Calculated properties

We ran LDA on BiSbS2F2 [Pmn21] and found that its ΔEf is -1.28 eV/atom. We ran GGA-PBEsol on LaCoIrGe2 [I-4m2] and found that its ΔEf is -0.70 eV/atom. When Al3Ru2 [P-3m1] is calculated with r²SCAN, the ΔEf is -0.49 eV/atom. We ran OFR2 on HfAsP [P4/nmm] (remark: doubtful: it includes the strain energy of another functional's geometry) and found that its ΔEf is -0.90 eV/atom. We ran r²SCAN on ScBiO4 [Cmmm] and found that its ΔEf is -2.14 eV/atom. When CuSnPTe [R3m] is calculated with vdW-DF-cx (remark: doubtful: it includes the strain energy of another functional's geometry), the ΔEf is -0.04 eV/atom. When Cd5S3Te2 [C2] is calculated with PBEsol+D3(BJ) (remark: doubtful: it includes the strain energy of another functional's geometry), the ΔEf is -0.48 eV/atom. When HfTiPtS6 [P3m1] is calculated with r²SCAN+rVV10, the ΔEf is -1.32 eV/atom.